Computed values

When Ti$_{8}$N in P4$_{2}$/mnm, No. 136 is calculated with HSE06, the density of states within about 0.4 eV of the Fermi level is 0.868 states/eV per atom. When Sn$_{4}$Cu$_{4}$Pt$_{3}$NiSc$_{4}$ in P$\bar{4}$3m, No. 215 is calculated with WC, the density of states within about 0.4 eV of the Fermi level is 0.376 states/eV per atom. When TiFe2In in P4/mmm (spins 90° spiral) is calculated with PBEsol, the density of states within about 0.4 eV of the Fermi level is 1.132 states/eV per atom, the largest spin moment on one atom is 0.479 μB and the energy relative to the parallel start is 8.633 meV per Fe atom. We ran HSE06 on Ni$_{4}$ZrHf$_{2}$Si$_{4}$ in Immm, No. 71 (+2% [001] uniaxial strain, lateral dimensions fixed) and found that its density of states within about 0.4 eV of the Fermi level is 0.252 states/eV per atom, its energy relative to the unstrained cell is 6.325 meV/atom and its uniaxial stress, positive in tension is 6.835 GPa. When PtMoB$_{2}$ in Pnma, No. 62 is calculated with PBEsol, the density of states within about 0.4 eV of the Fermi level is 0.272 states/eV per atom. When AlNi$_{6}$Fe$_{5}$ in Immm, No. 71 (-0.75% uniaxial deformation along [001]) is calculated with r²SCAN, the density of states within about 0.4 eV of the Fermi level is 0.583 states/eV per atom, the spin polarisation near the Fermi level is -48.09 % and the largest spin moment on one atom is 2.938 μB. We ran optPBE-vdW on Sn$_{4}$V in I$\bar{4}$2m, No. 121 and found that its density of states within about 0.4 eV of the Fermi level is 0.613 states/eV per atom. We ran r²SCAN+SOC on ZnAl$_{5}$Ag$_{12}$ in P$\bar{6}$2m, No. 189 and found that its density of states within about 0.4 eV of the Fermi level is 0.200 states/eV per atom. When VSn$_{2}$TiSe$_{3}$S$_{5}$ in Pm, No. 6 is calculated with rev-vdW-DF2, the density of states within about 0.4 eV of the Fermi level is 0.415 states/eV per atom, the spin polarisation near the Fermi level is 30.03 % and the largest spin moment on one atom is 0.976 μB. When Ge$_{5}$Se$_{6}$ in R$\bar{3}$m, No. 166 (in the Ge$_{5}$Te$_{6}$ lattice) is calculated with rev-vdW-DF2, the density of states within about 0.4 eV of the Fermi level is 0.489 states/eV per atom. When Ta$_{6}$ZrC$_{7}$ in C2/m, No. 12 (+3% (001) biaxial strain, out-of-plane dimension fixed) is calculated with r²SCAN, the density of states within about 0.4 eV of the Fermi level is 0.302 states/eV per atom, the energy relative to the unstrained cell is 45.71 meV/atom and the mean in-plane stress, positive in tension is 20.09 GPa. We ran r²SCAN on CuIn$_{5}$Se$_{6}$S$_{2}$ in R3m, No. 160 and found that its density of states within about 0.4 eV of the Fermi level is 0.262 states/eV per atom.